With r2SCAN, we obtain for an O atom (bonded to 1 Ga and 2 Zn; 2.36 Å from the defect) at interstitial H (charge +1; as a hydroxyl; nearest metals Zn at 2.6 Å, In at 2.6 Å, In at 2.7 Å, Zn at 2.9 Å and Zn at 3.1 Å) in amorphous InGaZnO4 of low density (5.24 g/cm³) (remark: such values missed their lab check; a learned potential made the glass) a ¹⁷O C_Q of 4.90 MHz and a quadrupole asymmetry parameter η of 0.55.